DFT results

Compound  Symmetry  System  Theory  Remark  Result
zinc-blende GaP  -  substitutional Cd on the Ga site paired with the Ga vacancy  hybrid DFT (HSE06)  Cd_Ga–v_Ga can rearrange into a lower defect  μ_spin(q = -2) 0 Bohr magnetons; μ_spin(q = -3) 1 Bohr magnetons; μ_spin(q = -4) 0 Bohr magnetons
orthorhombic Bi2SiO5  Cmc2_1, No. 36  O vacancy, 8b position, fractional coordinates 0.25, 0.49, 0.22  r2SCAN with HSE06 band edges  further charges may be stable  (2+/0) level relative to the valence band maximum 2.57 eV; (2+/0) level's depth below the conduction band minimum 1.45 eV
Cs2PdBi2 (130) surface  Cmcm, No. 63  outermost layer Cs, subsurface a half layer of Bi and Cs, from the bulk band edges  hybrid DFT (HSE06)  -  E_vac − E_CBM 1.84 eV
kesterite Cu2ZnGeS4  -  Cu-on-Zn antisite defect  DD-RSH-CAM  further charges may be stable  (0/−) level relative to the valence band maximum 1.06 eV; (0/−) level's depth below the conduction band minimum 1.37 eV